Calculated properties

single interstitial Ni atom in a-Ga2O3, in charge state +2, mean value across supercells by DD-PBE0 on r²SCAN geometries (remark: not checked against measurements; a learned potential made the glass) → diffusion barrier for 10 Å of travel starting at the global-minimum site 2.61 eV
extra Ir atom in hydrogenated amorphous silicon carbide (SiC:H) with 42% H, in charge state 0, mean value across supercells by HSE06 on r²SCAN geometries (remark: not checked against measurements; the glass is a bond-switching model; a lower path may be missing; charge or spin leaves the guest in some cells) → diffusion barrier for 10 Å of travel starting at the global-minimum site 3.94 eV
single interstitial Ru atom in a-CaMgSi2O6, in charge state 0, mean value across supercells by PBEsol on r²SCAN geometries (remark: not checked against measurements; a learned potential made the glass) → diffusion barrier for 10 Å of travel starting at the global-minimum site 2.33 eV
single interstitial Ga atom in a-Ta2O5, in charge state +3, mean value across supercells by r²SCAN (remark: not checked against measurements; a learned potential made the glass) → diffusion barrier for 10 Å of travel starting at the global-minimum site 2.21 eV
single interstitial Ni atom in a-ZrSiO4, in charge state 0, mean value across supercells by DD-PBE0 on r²SCAN geometries (remark: not checked against measurements; a learned potential made the glass; an electronic state is unsure) → diffusion barrier for 10 Å of travel starting at the global-minimum site 1.89 eV
single interstitial Ca atom in a-Ga2O3, in charge state +2, mean value across supercells by r²SCAN (remark: not checked against measurements; a learned potential made the glass; a lower path may be missing) → diffusion barrier for 10 Å of travel starting at the global-minimum site 3.36 eV
a-SiOC with 9% C and no H, with a single Sn interstitial, in charge state 0, mean value across supercells by r²SCAN (remark: not checked against measurements; the glass is a bond-switching model; a lower path may be missing) → diffusion barrier for 10 Å of travel starting at the global-minimum site 3.31 eV
single interstitial La atom in a-Nb2O5, in charge state +3, mean value across supercells by r²SCAN (remark: not checked against measurements; a learned potential made the glass; a lower path may be missing; the glass settles at the lowest site, which raises the barrier) → diffusion barrier for 10 Å of travel starting at the global-minimum site 2.74 eV
single interstitial Ni atom in a-Hf2Si2O5N2, in charge state +1, mean value across supercells by HSE06 on r²SCAN geometries (remark: not checked against measurements; a learned potential made the glass) → diffusion barrier for 10 Å of travel starting at the global-minimum site 1.88 eV
an extra Ir atom in amorphous LaAlO3, charge 0, mean over cells by HSE06 on r²SCAN geometries (remark: not checked against measurements; a learned potential made the glass) → diffusion barrier for 10 Å of travel starting at the global-minimum site 1.85 eV
extra Ni atom in OSG (SiCOH) in which one quarter of the bridges are CH2, in charge state 0, mean value across supercells by DD-PBE0 on r²SCAN geometries (remark: not checked against measurements; the glass is a bond-switching model) → diffusion barrier for 10 Å of travel starting at the global-minimum site 1.55 eV
single interstitial Co atom in a-Nb2O5, in charge state 0, mean value across supercells by r²SCAN+rVV10 on r²SCAN geometries (remark: not checked against measurements; a learned potential made the glass; charge or spin leaves the guest in some cells; an electronic state is unsure) → diffusion barrier for 10 Å of travel starting at the global-minimum site 1.02 eV
single interstitial Ir atom in a-AlN, in charge state 0, mean value across supercells by DD-PBE0 on r²SCAN geometries (remark: not checked against measurements; a learned potential made the glass; a lower path may be missing) → diffusion barrier for 10 Å of travel starting at the global-minimum site 3.73 eV
interstitial Zn atom in Si-rich hydrogenated amorphous silicon nitride (a-SiN:H) containing 13 at.% H, in charge state 0, mean value across supercells by PBEsol on r²SCAN geometries (remark: not checked against measurements; the glass is a bond-switching model; a lower path may be missing) → diffusion barrier for 10 Å of travel starting at the global-minimum site 1.81 eV
an extra Ag atom in amorphous SiOCN with 11% H, charge +1, mean over cells by r²SCAN+rVV10 on r²SCAN geometries (remark: not checked against measurements; the glass is a bond-switching model) → diffusion barrier for 10 Å of travel starting at the global-minimum site 0.91 eV
single interstitial Ir atom in a-HfAl2O5, in charge state 0, mean value across supercells by r²SCAN (remark: not checked against measurements; a learned potential made the glass; a lower path may be missing; the glass settles at the lowest site, which raises the barrier) → diffusion barrier for 10 Å of travel starting at the global-minimum site 2.65 eV
extra Ni atom in hydrogenated amorphous silicon carbide (SiC:H) with 42% H, in charge state 0, mean value across supercells by DD-PBE0 on r²SCAN geometries (remark: not checked against measurements; the glass is a bond-switching model) → diffusion barrier for 10 Å of travel starting at the global-minimum site 1.83 eV
an extra Na atom in amorphous HfO2, charge +1, mean over cells by r²SCAN+rVV10 on r²SCAN geometries (remark: not checked against measurements; a learned potential made the glass; a lower path may be missing) → diffusion barrier for 10 Å of travel starting at the global-minimum site 2.75 eV
single interstitial Ru atom in a-MgAl2O4, in charge state 0, mean value across supercells by r²SCAN (remark: not checked against measurements; a learned potential made the glass; an electronic state is unsure) → diffusion barrier for 10 Å of travel starting at the global-minimum site 3.08 eV
one Be interstitial in FSG (SiOF) with 7% F, in charge state 0, mean value across supercells by DD-PBE0 on r²SCAN geometries (remark: not checked against measurements; the glass is a bond-switching model; charge or spin leaves the guest in some cells; a lower path may be missing) → diffusion barrier for 10 Å of travel starting at the global-minimum site 4.05 eV
single interstitial Co atom in a-MgSiO3, in charge state +1, mean value across supercells by HSE06 on r²SCAN geometries (remark: not checked against measurements; a learned potential made the glass) → diffusion barrier for 10 Å of travel starting at the global-minimum site 1.73 eV
ordinary-density a-SiO2 from a bond-switching model, with one extra Co atom, in charge state +1, mean value across supercells by PBEsol on r²SCAN geometries (remark: not checked against measurements; the glass is a bond-switching model) → diffusion barrier for 10 Å of travel starting at the global-minimum site 0.86 eV
single interstitial W atom in a-Zr2Al2O7, in charge state +5, mean value across supercells by PBEsol on r²SCAN geometries (remark: not checked against measurements; a learned potential made the glass; a saddle is unconfirmed; a lower path may be missing) → diffusion barrier for 10 Å of travel starting at the global-minimum site 7.43 eV
interstitial Au impurity in hydrogenated silicon carbonitride dielectric (amorphous SiCN:H, [H] = 39 at.%), in charge state 0, mean value across supercells by PBEsol on r²SCAN geometries (remark: not checked against measurements; the glass is a bond-switching model; a lower path may be missing; charge or spin leaves the guest in some cells) → diffusion barrier for 10 Å of travel starting at the global-minimum site 1.46 eV
single interstitial Ti atom in a-SiO2, in charge state 0, mean value across supercells by PBEsol on r²SCAN geometries (remark: not checked against measurements; a learned potential made the glass; may be too low, as a lower state was found; a lower path may be missing; an electronic state is unsure; a saddle is unconfirmed) → diffusion barrier for 10 Å of travel starting at the global-minimum site 2.87 eV
an extra Ir atom in amorphous Zr2Al2O7, charge +1, mean over cells by HSE06 on r²SCAN geometries (remark: not checked against measurements; a learned potential made the glass; a lower path may be missing) → diffusion barrier for 10 Å of travel starting at the global-minimum site 3.92 eV
single interstitial Na atom in a-GeS2, in charge state +1, mean value across supercells by HSE06 on r²SCAN geometries (remark: not checked against measurements; a learned potential made the glass; the guest binds to a flaw of the glass in some cells) → diffusion barrier for 10 Å of travel starting at the global-minimum site 0.38 eV
extra Sr atom in methyl-doped organosilicate glass (SiCOH) at one CH3 to three Si, in charge state +2, mean value across supercells by PBEsol on r²SCAN geometries (remark: not checked against measurements; the glass is a bond-switching model) → diffusion barrier for 10 Å of travel starting at the global-minimum site 1.12 eV
single interstitial Ni atom in a-Al2SiO5, in charge state +1, mean value across supercells by r²SCAN+rVV10 on r²SCAN geometries (remark: not checked against measurements; a learned potential made the glass) → diffusion barrier for 10 Å of travel starting at the global-minimum site 1.44 eV
extra Au atom in OSG (SiCOH) in which one quarter of the bridges are CH2, in charge state 0, mean value across supercells by r²SCAN+rVV10 on r²SCAN geometries (remark: not checked against measurements; the glass is a bond-switching model) → diffusion barrier for 10 Å of travel starting at the global-minimum site 0.63 eV
single interstitial Ni atom in a-Zn2SiO4, in charge state 0, mean value across supercells by r²SCAN+rVV10 on r²SCAN geometries (remark: not checked against measurements; a learned potential made the glass; charge or spin leaves the guest in some cells) → diffusion barrier for 10 Å of travel starting at the global-minimum site 1.96 eV
single interstitial Co atom in a-ZrO2, in charge state +1, mean value across supercells by r²SCAN (remark: not checked against measurements; a learned potential made the glass) → diffusion barrier for 10 Å of travel starting at the global-minimum site 2.11 eV